Simulation summary

Task: estimate the r2SCAN+rVV10 result for MoO2Cl2 adsorbed on a full inhibitor layer of acetic acid (bound by AcOH → C2H3O2* + H*; 3.2 per nm²) on clean (001) surface of C54-type TiSi₂ (lateral cell area: 1.57 nm²) (remark: the slab has a lower form).
Answer: shortest distance from the molecule's Mo to the surface's Si 2.62 Å, shortest distance from the molecule's Cl to the surface's Ti 2.43 Å, shortest distance from the molecule's O to the surface's Ti 1.80 Å, height of the precursor's Mo above the undisturbed layer's top heavy atom -1.9 Å and net Bader charge of the adsorbed molecule -1.16 e